First-principles data

compound	space group	system	functional	remark	substitution energy [eV]
GaRbBr6	P1, no. 1	tellurium at the bromine position (site 3 of 6), substituted fraction x = 1/18	DFT (LDA)	doubtful: it includes the strain energy of another functional's geometry	2.75
Zn5HgTe6	R3, no. 146	antimony at the tellurium position (site 2 of 4), substituted fraction x = 1/12	vdW-DF-cx	doubtful: it includes the strain energy of another functional's geometry	1.31
LaAu5	P6/mmm	Sc substituting for La, 1 in 6	DFT-r2SCAN	-	1.32
ordered Mg0.5Cd0.5S0.75Se0.25	P3m1, no. 156	chlorine at the sulfur position (site 2 of 3), substituted fraction x = 1/12	DFT-HSE06	doubtful: it includes the strain energy of another functional's geometry	1.51
ZnCuLa4	P4/mmm, no. 123	cadmium at the copper position, substituted fraction x = 1/4	DFT-r2SCAN	-	-0.33
MoTiZr2C4	R3m, no. 160	phosphorus at the carbon position (next to 3 Mo and 3 Zr), substituted fraction x = 1/16	DFT-HSE06	doubtful: the cell, or its vacuum, may be too small for this result	-0.70
ordered NbAs0.125P0.875	Amm2, no. 38	selenium at the phosphorus position (site 4 of 5), substituted fraction x = 1/14	DFT-PBEsol	-	0.56
θ-tantalum(III) nitride	-	boron at the nitrogen position, substituted fraction x = 1/18	r2SCAN+SOC	doubtful: it includes the strain energy of another functional's geometry	3.31
Ni3PtSr2Ge4	C222, no. 21	zinc at the nickel position (4-fold site), substituted fraction x = 1/9	DFT-r2SCAN	-	0.08
NiAs-type titanium(II) selenide	-	zinc at the titanium position, substituted fraction x = 1/18	r2SCAN+SOC	doubtful: it includes the strain energy of another functional's geometry	2.10
Hf3Ge2	P4/mbm, no. 127	chromium at the germanium position, substituted fraction x = 1/12	DFT-HSE06	doubtful: it includes the strain energy of another functional's geometry	4.06
Sn2CuNi	Pmma, no. 51	zinc at the nickel position, substituted fraction x = 1/8	DFT-PBEsol	-	0.70